{"compound": "the reaction Ru(tmm)(CO)3* + O* → Ru(tmm)(CO)2* + CO2* on Ru(0001)", "system": "tmm: trimethylenemethane", "method": "harmonic transition-state theory on optB88-vdW//rev-vdW-DF2", "remark": "the same calculation in rev-vdW-DF2 missed its lab check on barriers; only an estimate, as no saddle converged", "log10(kf/s⁻¹) at 200 °C, per site at unit coverages": -3.5, "log10(kf/s⁻¹) at 300 °C, per site at unit coverages": -0.6, "log10(kf/s⁻¹) at 400 °C, per site at unit coverages": 1.3, "log10(k_rev/s⁻¹) at 300 °C, per site at unit coverages": 4.8}
{"compound": "the reaction MoCp(CO)2(NO)* → MoCp(CO)2* + NO* on Mo(111)", "method": "harmonic transition-state theory on r2SCAN+rVV10//rev-vdW-DF2", "remark": "the same calculation in rev-vdW-DF2 missed its lab check on barriers; it probably has a faster way to split", "log10 of the rate constant of the forward reaction in s⁻¹ at 200 °C": 11.2, "log10 of the rate constant of the forward reaction in s⁻¹ at 300 °C": 11.5, "log10 of the rate constant of the forward reaction in s⁻¹ at 400 °C": 11.7, "log10(k_rev/s⁻¹) at 300 °C, per site at unit coverages": 10.0, "log10 of the reactive sticking coefficient at 300 °C": 0.0}